First-principles data

magnesium indium nitride Mg2InN (space group No. 194) by r2SCAN → heat of formation -0.56 eV/atom
(NO)(BF4) (space group P212121) by r2SCAN+D3 → heat of formation -2.05 eV/atom
Bi2Hf2KNi2Sb (space group No. 156) by r2SCAN → heat of formation -0.52 eV/atom
intermetallic Hf5CuSn3 (space group No. 193) by r2SCAN → heat of formation -0.43 eV/atom
GeO4W (space group No. 198) by r2SCANh → heat of formation -1.86 eV/atom
indium gallium nitride InGa2N3 (space group No. 44) by r2SCANh → heat of formation -0.44 eV/atom
BP (space group R3m) by HSE06 → heat of formation -0.49 eV/atom; vs experiment: BP (phase not stated): formation enthalpy = -27.6 kcal/mol (298 K, crystalline, fluorine bomb calorimetry)
chalcopyrite As2BeSi (space group No. 122) by r2SCAN → heat of formation -0.30 eV/atom
BaCsHfNbO6 (space group No. 216) by r2SCAN → heat of formation -3.10 eV/atom
Rb2Sn2O3 (space group R-3m) by r2SCAN → heat of formation -1.57 eV/atom
SnSbTe (space group P4/nmm) by r2SCAN+rVV10 → heat of formation -0.11 eV/atom
CN4Ta5 (space group No. 187) by r2SCAN → heat of formation -1.14 eV/atom